Calculated properties

HSE06 (relaxed in HSE06) gives the H2O/2OH defect from one additional water molecule in amorphous In-Ga-Zn-O (cation composition 2:1:1) (at a site beside a void where it rests at charge 0 as two hydroxyls, with O bonded to Ga at 1.86 Å, Zn at 1.95 Å, and O bonded to Ga at 2.03 Å, Zn at 2.05 Å, In at 2.21 Å) (remark: a learned potential made the glass; not checked against measurements, and a related check on crystals missed; one site in one model) a relative energy of the two-OH form (intact molecule taken as zero) of -0.66 eV.
r2SCAN meta-GGA gives one added water molecule (whole or as two hydroxyls) in amorphous In-Ga oxide (In:Ga = 2:1) (at a site beside a void where it rests at charge 0 as two hydroxyls, with O bonded to Ga at 1.86 Å, In at 2.16 Å, and O bonded to Ga at 1.87 Å, In at 2.17 Å) (remark: a learned potential made the glass; not checked against measurements, and a related check on crystals missed; one site in one model) a relative energy of the two-OH form (intact molecule taken as zero) of -0.62 eV.
HISS predicts that the H2O/2OH defect from one additional water molecule in amorphous In-Ga-Zn-O (cation composition 10:1:1) (at a site beside a void where it rests at charge 0 as two hydroxyls, with O bonded to In at 2.15 Å, In at 2.17 Å, and O bonded to In at 2.22 Å, In at 2.23 Å, In at 2.25 Å) (remark: a learned potential made the glass; not checked against measurements, and a related check on crystals missed; one site in one model) has a relative energy of the two-OH form (intact molecule taken as zero) of -1.59 eV.
r2SCAN meta-GGA gives one added water molecule (whole or as two hydroxyls) in amorphous In-Zn oxide (In:Zn = 1:2) (at a site beside a void where it rests at charge 0 as two hydroxyls, with O bonded to Zn at 1.99 Å, Zn at 2.14 Å, In at 2.27 Å, and O bonded to Zn at 2.09 Å, In at 2.17 Å) (remark: a learned potential made the glass; not checked against measurements, and a related check on crystals missed; one site in one model; includes a lasting rearrangement of the glass) a relative energy of the two-OH form (intact molecule taken as zero) of -1.16 eV.
DD-PBE0 gives a water impurity in amorphous In2O3 (one extra H2O, in molecular form or as two OH groups) (at a site beside a void where it rests at charge 0 as two hydroxyls, with O bonded to In at 2.14 Å, In at 2.20 Å, and O bonded to In at 2.15 Å, In at 2.22 Å, In at 2.23 Å) (remark: a learned potential made the glass; not checked against measurements, and a related check on crystals missed; one site in one model) a relative energy of the two-OH form (intact molecule taken as zero) of -0.71 eV.
DD-PBE0 predicts that the H2O/2OH defect from one additional water molecule in amorphous In-Ga-Zn-O (cation composition 2:1:2) (at a site beside a void where it rests at charge 0 as two hydroxyls, with O bonded to In at 2.19 Å, Zn at 2.24 Å, In at 2.28 Å, and O bonded to Zn at 2.07 Å, Zn at 2.15 Å, In at 2.23 Å) (remark: a learned potential made the glass; not checked against measurements, and a related check on crystals missed; one site in one model) has a relative energy of the two-OH form (intact molecule taken as zero) of -0.07 eV.
HSE06 hybrid DFT predicts that the H2O/2OH defect from one additional water molecule in amorphous In-Ga-Zn-O (cation composition 1:4:1) (at a site beside a void where it rests at charge 0 as a whole molecule, with O bonded to In at 2.24 Å) (remark: a learned potential made the glass; not checked against measurements, and a related check on crystals missed; one site in one model) has a relative energy of the two-OH form (intact molecule taken as zero) of 0.03 eV.
HSE06 hybrid DFT predicts that a water impurity in amorphous InGaZnO4 (one extra H2O, in molecular form or as two OH groups) (at a site beside a void where it rests at charge 0 as two hydroxyls, with O bonded to Ga at 1.96 Å, Zn at 2.12 Å, In at 2.40 Å, and O bonded to Ga at 1.98 Å, Zn at 1.99 Å) (remark: a learned potential made the glass; not checked against measurements, and a related check on crystals missed; one site in one model) has a relative energy of the two-OH form (intact molecule taken as zero) of -0.46 eV.
r2SCAN meta-GGA predicts that one added water molecule (whole or as two hydroxyls) in amorphous In-Ga oxide (In:Ga = 1:1) (at a site beside a void where it rests at charge 0 as two hydroxyls, with O bonded to Ga at 1.87 Å, In at 2.08 Å, and O bonded to Ga at 2.03 Å, In at 2.17 Å) (remark: a learned potential made the glass; not checked against measurements, and a related check on crystals missed; one site in one model) has a relative energy of the two-OH form (intact molecule taken as zero) of -0.27 eV.
HSE06 (relaxed in HSE06) predicts that the H2O/2OH defect from one additional water molecule in amorphous In-Ga-Zn-O (cation composition 5:1:3) (at a site beside a void where it rests at charge 0 as two hydroxyls, with O bonded to In at 2.11 Å, Zn at 2.12 Å, In at 2.28 Å, and O bonded to Zn at 2.13 Å, In at 2.28 Å, Zn at 2.37 Å, Zn at 2.50 Å) (remark: a learned potential made the glass; not checked against measurements, and a related check on crystals missed; one site in one model) has a relative energy of the two-OH form (intact molecule taken as zero) of -0.88 eV.
HISS predicts that the H2O/2OH defect from one additional water molecule in amorphous In-Ga-Zn-O (cation composition 2:1:3) (at a site beside a void where it rests at charge 0 as two hydroxyls, with O bonded to Zn at 2.03 Å, Zn at 2.23 Å, In at 2.27 Å, and O bonded to Ga at 1.89 Å, Zn at 1.99 Å, Zn at 2.20 Å) (remark: a learned potential made the glass; not checked against measurements, and a related check on crystals missed; one site in one model; includes a lasting rearrangement of the glass) has a relative energy of the two-OH form (intact molecule taken as zero) of -2.10 eV.
r2SCAN meta-GGA gives one added water molecule (whole or as two hydroxyls) in amorphous In-Zn oxide (In:Zn = 5:1) (at a site beside a void where it rests at charge 0 as two hydroxyls, with O bonded to In at 2.14 Å, In at 2.16 Å, and O bonded to In at 2.29 Å, In at 2.29 Å, In at 2.34 Å) (remark: a learned potential made the glass; not checked against measurements, and a related check on crystals missed; one site in one model; includes a lasting rearrangement of the glass) a relative energy of the two-OH form (intact molecule taken as zero) of -1.13 eV.
HISS predicts that one added water molecule (whole or as two hydroxyls) in amorphous Ga2O3 (at a site beside a void where it rests at charge 0 as two hydroxyls, with O bonded to Ga at 1.90 Å, Ga at 1.92 Å, and O bonded to Ga at 1.87 Å, Ga at 2.25 Å) (remark: a learned potential made the glass; not checked against measurements, and a related check on crystals missed; one site in one model) has a relative energy of the two-OH form (intact molecule taken as zero) of -0.27 eV.
HSE06 hybrid DFT predicts that the H2O/2OH defect from one additional water molecule in amorphous In-Ga-Zn-O (cation composition 3:1:2) (at a site beside a void where it rests at charge 0 as two hydroxyls, with O bonded to Zn at 2.06 Å, In at 2.14 Å, and O bonded to Ga at 1.96 Å, In at 2.34 Å) (remark: a learned potential made the glass; not checked against measurements, and a related check on crystals missed; one site in one model) has a relative energy of the two-OH form (intact molecule taken as zero) of -0.20 eV.
HSE06 (relaxed in HSE06) gives one added water molecule (whole or as two hydroxyls) in amorphous Ga-Zn oxide (Ga:Zn = 2:1) (at a site beside a void where it rests at charge 0 as two hydroxyls, with O bonded to Zn at 2.03 Å, Zn at 2.10 Å, Zn at 2.11 Å, and O bonded to Ga at 1.88 Å, Zn at 2.09 Å) (remark: a learned potential made the glass; not checked against measurements, and a related check on crystals missed; one site in one model) a relative energy of the two-OH form (intact molecule taken as zero) of -0.26 eV.
HSE06 hybrid DFT gives one added water molecule (whole or as two hydroxyls) in amorphous In-Ga-Zn oxide (In:Ga:Zn = 1:2:1) (at a site beside a void where it rests at charge 0 as two hydroxyls, with O bonded to Ga at 1.83 Å, In at 2.09 Å, and O bonded to In at 2.13 Å, In at 2.28 Å) (remark: a learned potential made the glass; not checked against measurements, and a related check on crystals missed; one site in one model) a relative energy of the two-OH form (intact molecule taken as zero) of -0.65 eV.
HSE06 (relaxed in HSE06) predicts that one added water molecule (whole or as two hydroxyls) in amorphous In-Ga oxide (In:Ga = 3:1) (at a site beside a void where it rests at charge 0 as two hydroxyls, with O bonded to In at 2.08 Å, In at 2.18 Å, and O bonded to Ga at 2.02 Å, In at 2.11 Å) (remark: a learned potential made the glass; not checked against measurements, and a related check on crystals missed; one site in one model) has a relative energy of the two-OH form (intact molecule taken as zero) of -0.41 eV.
DD-PBE0 gives one added water molecule (whole or as two hydroxyls) in amorphous In-Ga-Zn oxide (In:Ga:Zn = 5:1:6) (at a site beside a void where it rests at charge 0 as a whole molecule, with O bonded to Zn at 2.05 Å, Zn at 2.29 Å) (remark: a learned potential made the glass; not checked against measurements, and a related check on crystals missed; one site in one model) a relative energy of the two-OH form (intact molecule taken as zero) of 0.04 eV.
HISS gives one added water molecule (whole or as two hydroxyls) in amorphous In-Ga-Zn oxide (In:Ga:Zn = 3:2:1) (mean over sites beside voids) (remark: a learned potential made the glass; not checked against measurements, and a related check on crystals missed) a relative energy of the two-OH form (intact molecule taken as zero) of -0.55 eV.
HSE06 (relaxed in HSE06) predicts that one added water molecule (whole or as two hydroxyls) in amorphous In-Ga oxide (In:Ga = 1:2) (at a site beside a void where it rests at charge 0 as two hydroxyls, with O bonded to Ga at 1.85 Å, Ga at 2.02 Å, and O bonded to Ga at 1.84 Å, Ga at 1.87 Å) (remark: a learned potential made the glass; not checked against measurements, and a related check on crystals missed; one site in one model) has a relative energy of the two-OH form (intact molecule taken as zero) of -1.38 eV.
HSE06 (relaxed in HSE06) predicts that the H2O/2OH defect from one additional water molecule in amorphous In-Ga-Zn-O (cation composition 1:3:6) (at a site beside a void where it rests at charge 0 as two hydroxyls, with O bonded to Zn at 2.02 Å, Zn at 2.12 Å, In at 2.28 Å, and O bonded to Zn at 1.97 Å, Ga at 1.99 Å) (remark: a learned potential made the glass; not checked against measurements, and a related check on crystals missed; one site in one model) has a relative energy of the two-OH form (intact molecule taken as zero) of -0.38 eV.
HSE06 hybrid DFT predicts that one added water molecule (whole or as two hydroxyls) in amorphous In-Zn oxide (In:Zn = 1:5) (at a site beside a void where it rests at charge 0 as two hydroxyls, with O bonded to Zn at 1.94 Å, Zn at 2.08 Å, Zn at 2.12 Å, and O bonded to Zn at 1.95 Å, Zn at 1.99 Å, Zn at 2.44 Å) (remark: a learned potential made the glass; not checked against measurements, and a related check on crystals missed; one site in one model; includes a lasting rearrangement of the glass) has a relative energy of the two-OH form (intact molecule taken as zero) of -0.91 eV.